At the DFT-r2SCAN level, CsYO$_{2}$ in R-3m shows a density ρ of 5.677 g/cm^3, an average nearest-neighbor distance ⟨d$_{NN}$⟩ of 2.517 Å, a cell parameter a of 3.537 Å, a cell parameter along the c axis of 20.56 Å and a mean distance d$_{avg}$ of the 6 nearest atoms from the Y site of 2.330 Å.